Computed values

compound, space group, system, functional, remark, result
sapphire (alumina), -, "Y-for-Al substitution neighboring a Hf-for-Al substitution, charge +1, atom: O with 2 Al at 1.87 to 1.88 Å, 1 Hf at 2.09 Å and 1 Y at 2.36 Å, 2.1 Å from the defect", r2SCAN ΔSCF, such values missed their lab check, "O 1s core-level binding energy shift from the defect-free crystal 0.16 eV; O 1s BE shift due to initial-state effects, relative to the perfect lattice 0.49 eV; final-state term of the O 1s CLS (referenced to the defect-free bulk) -0.33 eV"
HZO, Pc, "O self-interstitial neighboring a Ta-for-Hf substitution, polar orthorhombic phase, Hf and Zr in alternate (001) planes, charge -2, spin 1/2, about C1 symmetry, nucleus: Hf with 8 O at 2.10 to 2.59 Å, 3.32 Å from the atom with the most spin", r2SCAN on HSE06 geometries, -, Voronoi atomic spin population ρ 0.029 electrons
SiH2I2 adsorbate on the CoSi(100) slab with mixed Co–Si termination and a pre-existing adlayer of 3.4 CH2CHCH2 units per nm², -, 1.17 nm² surface supercell, rev-vdW-DF2, "the layer rearranges into a higher form than its reference, and a lower one may exist; it may split as it lands", "d_min(Si–Co), adsorbate Si to surface Co 2.18 angstrom; d_min(H–Co), adsorbate H to surface Co 1.53 angstrom; d_min(I–Co), adsorbate I to surface Co 2.62 angstrom; largest I-Si bond length inside the adsorbate 2.65 angstrom; largest Si-H bond length inside the adsorbate 1.86 angstrom"
product-side complex on the gas-phase ligand-exchange pathway from MoBr4 + Al(CH3)3 to Mo(CH3)Br3 + Al(CH3)2Br, -, on the triplet surface, ωB97X-D3(BJ), -, d(Al–Br) for the bond formed by the reaction 2.40 angstrom; aluminum-bromine bond order from Mayer analysis for the bond that the reaction forms 0.65